First-principles data

Within r2SCAN meta-GGA, NbKO₃(0 1 0) (Amm2, #38) (a half layer of O termination above KNbO, from the bulk band edges) is found to have an ionization potential (IP) of 6.8 eV.